Task: estimate the r²SCAN on r²SCAN+rVV10 geometries result for a surface Zn atom (bonded to 3 O, and to C of the adsorbate; 0.9 Å below the adsorbate-free surface's top heavy atom) beside intact adsorbed GaEt3 on InGaZnO4 (amorphous, bare surface) (adsorption density 0.86 nm⁻²) (remark: one small patch, and a learned potential made the glass; partly dissociated, with a bond stretched by over 18%; at best metastable, as a reacted form is lower).
Answer: Bader atomic charge q(Zn) in the electronic ground state 1.16 e and Bader atomic charge q(Zn) in the core-hole final state, hole charge counted 1.72 e

Task: estimate the r²SCAN result for F on O's site next to S on O's site in wurtzite ZnO in P63mc (charge +1, atom: Zn with 2 O at 1.91 Å, 1 F at 2.17 Å and 1 S at 2.22 Å, 2.2 Å from the defect).
Answer: ground-state q_Bader(Zn) 1.20 e and Δq_Bader(Zn) relative to the pristine bulk -0.07 e